Simulation summary

TiRuNiAl (space group P4mm), constrained to the TiRuRhAl lattice / HSE06 / near-Fermi-level density of states (DOS, window half-width ≈ 0.2 eV): 0.301 states/eV per atom / ⟨v_F⟩: 5.998 10⁵ m/s
ScHf3N2S2 (space group P3m1) / PBEsol / near-Fermi-level density of states (DOS, window half-width ≈ 0.2 eV): 0.363 states/eV per atom / G_Hill: 111.4 GPa / Young's modulus (Voigt–Reuss–Hill average): 278.6 GPa / second-order elastic constant C11: 303.8 GPa / second-order elastic constant C12: 111.8 GPa / second-order elastic constant C13: 131.6 GPa
Nb2Ru (space group I4/mmm) / WC+SOC / near-Fermi-level density of states (DOS, window half-width ≈ 0.2 eV): 0.929 states/eV per atom / ⟨v_F⟩: 3.920 10⁵ m/s
Mg4LaCd (space group P4/mmm) / PBEsol / near-Fermi-level density of states (DOS, window half-width ≈ 0.2 eV): 0.511 states/eV per atom
Ga (space group Cmcm), at 3 gigapascals / PBEsol / near-Fermi-level density of states (DOS, window half-width ≈ 0.2 eV): 0.354 states/eV per atom / ⟨v_F⟩: 14.95 10⁵ m/s
A15 Nb3Sn (space group Pm-3n) / r2SCAN / near-Fermi-level density of states (DOS, window half-width ≈ 0.2 eV): 1.428 states/eV per atom
Zr6PtSb2 (space group P-62m), biaxially strained by +3.6% in the (11-20) plane / MS-B86bl / near-Fermi-level density of states (DOS, window half-width ≈ 0.2 eV): 0.762 states/eV per atom / E_strain: 33.00 meV per atom / average in-plane normal stress (+ tensile, − compressive): 6.335 GPa
ZrNi5 (space group Cmmm) / HISS / near-Fermi-level density of states (DOS, window half-width ≈ 0.2 eV): 0.300 states/eV per atom
LaRuSi3 (space group I4mm) / PBEsol / near-Fermi-level density of states (DOS, window half-width ≈ 0.2 eV): 0.367 states/eV per atom
RuPt2AuAl2 (space group P-4m2), constrained to the RuPt2CuAl2 lattice / HSE06 / near-Fermi-level density of states (DOS, window half-width ≈ 0.2 eV): 0.372 states/eV per atom
CdLu3N (space group Pm-3m) / HSE06 / near-Fermi-level density of states (DOS, window half-width ≈ 0.2 eV): 0.129 states/eV per atom
TiPdGe (space group P-62m) / r2SCAN / near-Fermi-level density of states (DOS, window half-width ≈ 0.2 eV): 0.478 states/eV per atom
SrAg5 (space group P6/mmm), +3% biaxial strain in (11-20), no Poisson relaxation / LAK / near-Fermi-level density of states (DOS, window half-width ≈ 0.2 eV): 0.403 states/eV per atom
ScPt2Pb (space group Fm-3m) / PBEsol / near-Fermi-level density of states (DOS, window half-width ≈ 0.2 eV): 0.507 states/eV per atom / ⟨v_F⟩: 6.773 10⁵ m/s / second-order elastic constant C11: 130.9 GPa / second-order elastic constant C12: 139.3 GPa / second-order elastic constant C44: 40.59 GPa
Ga3AlN3Sb (space group Cm), biaxially strained by -1.2% in the (001) plane / r2SCAN / near-Fermi-level density of states (DOS, window half-width ≈ 0.2 eV): 0.036 states/eV per atom / E_strain: 2.371 meV per atom / average in-plane normal stress (+ tensile, − compressive): -2.202 GPa
CoNiAgIr (space group Pmm2), +1% strain applied along the [010] axis / LDA / near-Fermi-level density of states (DOS, window half-width ≈ 0.2 eV): 1.460 states/eV per atom / ⟨v_F⟩: 1.970 10⁵ m/s / spin polarization near the Fermi level: -41.25 % / max. atomic spin moment m_s: 1.583 Bohr magnetons
C54 TiSi2, +2.4% strain applied along the [100] axis / AM05 / near-Fermi-level density of states (DOS, window half-width ≈ 0.2 eV): 0.360 states/eV per atom / E_strain: 7.587 meV per atom / uniaxial stress σ (positive in tension): 7.285 GPa
Ag5Sn (space group R32) / WC / near-Fermi-level density of states (DOS, window half-width ≈ 0.2 eV): 0.276 states/eV per atom
MnCuZn6 (space group P4/mmm), biaxially strained by +1% in the (001) plane / r²SCAN+rVV10 / near-Fermi-level density of states (DOS, window half-width ≈ 0.2 eV): 0.265 states/eV per atom / spin polarization near the Fermi level: -27.49 % / max. atomic spin moment m_s: 3.623 Bohr magnetons / average in-plane normal stress (+ tensile, − compressive): 0.911 GPa
Ta2O3 (space group C2/c) / SCAN / near-Fermi-level density of states (DOS, window half-width ≈ 0.2 eV): 0.201 states/eV per atom
Ni4GeSi (space group P4mm) / PBEsol / near-Fermi-level density of states (DOS, window half-width ≈ 0.2 eV): 0.251 states/eV per atom / directionally averaged bare plasma frequency: 3.089 eV / in-plane Drude plasma frequency: 3.203 eV / c-axis unscreened plasma energy: 2.848 eV / ρ_0λ averaged over transport directions: 24.57 10⁻¹⁶ Ω m² / basal-plane resistivity scaling figure of merit (ρ_0λ): 21.92 10⁻¹⁶ Ω m²
CaScPt2Ga2 (space group P-3m1), constrained to the SrScPt2Ga2 lattice / r²SCAN+rVV10 / near-Fermi-level density of states (DOS, window half-width ≈ 0.2 eV): 0.578 states/eV per atom
Rh5Ru (space group P4/mmm) / LDA / near-Fermi-level density of states (DOS, window half-width ≈ 0.2 eV): 1.194 states/eV per atom
AuCu3Zn4 (space group P4/mmm) / LDA / near-Fermi-level density of states (DOS, window half-width ≈ 0.2 eV): 0.252 states/eV per atom
Ca2PtAuN (space group P4/mmm), constrained to the Ca2NiAuN lattice / r2SCAN / near-Fermi-level density of states (DOS, window half-width ≈ 0.2 eV): 0.290 states/eV per atom / directionally averaged bare plasma frequency: 5.157 eV / in-plane Drude plasma frequency: 4.235 eV / c-axis unscreened plasma energy: 6.628 eV / ρ_0λ averaged over transport directions: 14.46 10⁻¹⁶ Ω m² / basal-plane resistivity scaling figure of merit (ρ_0λ): 21.04 10⁻¹⁶ Ω m²
GeSiC (space group P3m1), at 12 gigapascals / r²SCAN+SOC / near-Fermi-level density of states (DOS, window half-width ≈ 0.2 eV): 0.177 states/eV per atom
TaPt2Cu (space group Pmmm) / HSE06 / near-Fermi-level density of states (DOS, window half-width ≈ 0.2 eV): 0.360 states/eV per atom / ⟨v_F⟩: 7.430 10⁵ m/s
Nb2MoSi6 (space group C222) / mBEEF / near-Fermi-level density of states (DOS, window half-width ≈ 0.2 eV): 0.310 states/eV per atom
NbWSe4 (space group P2/m), constrained to the NbWS4 lattice / rVV10 / near-Fermi-level density of states (DOS, window half-width ≈ 0.2 eV): 0.522 states/eV per atom
HfZrMoRh (space group P4mm), at 6 gigapascals / LDA / near-Fermi-level density of states (DOS, window half-width ≈ 0.2 eV): 0.808 states/eV per atom / ⟨v_F⟩: 3.458 10⁵ m/s
Ga2Al2P3Bi (space group P3m1) / LDA / near-Fermi-level density of states (DOS, window half-width ≈ 0.2 eV): 0.147 states/eV per atom
SrCu2Ge (space group R-3m) / PBEsol / near-Fermi-level density of states (DOS, window half-width ≈ 0.2 eV): 0.321 states/eV per atom / ⟨v_F⟩: 7.117 10⁵ m/s / G_Hill: 32.44 GPa / Young's modulus (Voigt–Reuss–Hill average): 83.09 GPa / second-order elastic constant C11: 160.0 GPa / second-order elastic constant C12: 54.30 GPa